First-principles data

PoSe (P4/mmm) by WC => bulk modulus 56 GPa
CdZnGe2O6 (C2/c) by DFT (PBEsol) => bulk modulus 84 GPa
Nb2Mn2FeAl (Cmcm) by PET-OMat-S (machine-learned potential) => bulk modulus 171 GPa
Ni2Fe2Co2Pd (Pm) by SevenNet-l3i5 (machine-learned potential) => bulk modulus 114 GPa